a-HfO2 surface at a coverage of 6.7 OH/nm², band of the bend of OH bonded to two Hf (mixed with the Hf-O stretch of OH bonded to two Hf; the 4th highest in wavenumber of 4 such; one mode per cell) at the reacting site after the step O-H* + HfCl4 → O-HfCl3* + HCl, A_cell = 1.2 nm² by r²SCAN+rVV10 (remark: one small patch, and a learned potential made the glass; the product may have lower forms) => portion of the band attributable to the stated motion 67 %
SiO2(101) (α-cristobalite, 4.9 single silanols/nm²), band of the rock of CH3 bonded to Si (mixed with the antisymmetric Si-C stretch of CH3 bonded to Si; the 2nd highest in wavenumber of 3 such; 2 modes per cell) at the reacting site before the step O-SiMe3* + HfCl4 → O-HfCl3* + SiMe3Cl (earlier: SiMe3(NMe2) binds at O-H and loses NMe2 as HNMe2), A_cell = 1.6 nm² by r²SCAN+rVV10 => portion of the band attributable to the stated motion 58 %
uncovered (0001) face of ruthenium, band of the bend of CH bonded to two C, Pt and Ru (mixed with the twist of CH2 bonded to C and Ru; the 3rd highest in wavenumber of 8 such; one mode per cell) at the reacting site after the step Pt(MeCp)Me3 → C9H15Pt* + H* (Pt(MeCp)Me3 dissociates at a C-H bond of the ring's methyl), A_cell = 1.0 nm² by r²SCAN+rVV10 (remark: the product may have lower forms) => portion of the band attributable to the stated motion 67 %
β-Si3N4(0001) covered with NH2 (6.0 nm⁻²) and NH (6.0 nm⁻²), band of the wag of NH2 bonded to Hf and Si (mixed with the twist of NH2 bonded to Hf and Si; the higher in wavenumber of 2 such; one mode per cell) at the reacting site before the step N-HfCl2(NH2)* + NH3 → N-HfCl(NH2)2* + HCl (earlier: HfCl4 binds at N-H and loses Cl as HCl, then NH3 replaces the grafted group's Cl with NH2, releasing HCl), A_cell = 1.5 nm² by r²SCAN+rVV10 => portion of the band attributable to the stated motion 72 %
uncovered (110) face of molybdenum, band of the rock of CH3 bonded to Mo and Si (mixed with the rock of CH3 bonded to Si; the higher in wavenumber of 2 such; one mode per cell) at the reacting site before the step F* + SiMe3* → SiMe3F (earlier: SiMe3F dissociates at its bond to F), A_cell = 1.1 nm² by r²SCAN+rVV10 => portion of the band attributable to the stated motion 61 %